r2SCAN shifted to the HSE06 gap gives CsLa(SO4)2 [P-3] an onset of direct absorption at 1 per μm of 7.41 eV, a theoretical onset above band gap of 0.12 eV, an onset of direct absorption at 10 per μm of 7.56 eV, a direct absorption at 589 nm of 0.00 per μm and an efficiency of an ideal solar cell 0.5 μm thick by direct absorption of 0.0 %.